GaInZnO₄ [R3m], Sc replacing In, ordered approximant, 1×10²⁶ neutral defects/m³ / PBEsol (partly with r2SCAN force constants) + T-matrix and Boltzmann transport (remark: the same calculation in r2SCAN missed its lab check; the real, disordered material conducts heat much less well) / average inverse relaxation time for phonon-defect scattering at 0.5 THz (force-constant change ΔK only): 0.00025 ns⁻¹ / average inverse relaxation time for phonon-defect scattering at 1 THz (force-constant change ΔK only): 0.0047 ns⁻¹ / average inverse relaxation time for phonon-defect scattering at 1.5 THz (force-constant change ΔK only): 0.037 ns⁻¹ / average inverse relaxation time for phonon-defect scattering at 2 THz (force-constant change ΔK only): 8.7 ns⁻¹ / average inverse relaxation time for phonon-defect scattering at 3 THz (force-constant change ΔK only): 7.7 ns⁻¹
4H-SiC, interstitial Zn, 4H structure with 1e20 cm⁻³ charge-neutral defects / r2SCAN + T-matrix and Boltzmann transport (remark: this method missed its lab check) / average inverse relaxation time for phonon-defect scattering at 2 THz (force-constant change ΔK only): 0.10 ns⁻¹ / average inverse relaxation time for phonon-defect scattering at 3 THz (force-constant change ΔK only): 0.60 ns⁻¹ / average inverse relaxation time for phonon-defect scattering at 4 THz (force-constant change ΔK only): 2.3 ns⁻¹ / average inverse relaxation time for phonon-defect scattering at 6 THz (force-constant change ΔK only): 24 ns⁻¹ / average inverse relaxation time for phonon-defect scattering at 8 THz (force-constant change ΔK only): 150 ns⁻¹ / average inverse relaxation time for phonon-defect scattering at 12 THz (force-constant change ΔK only): 130 ns⁻¹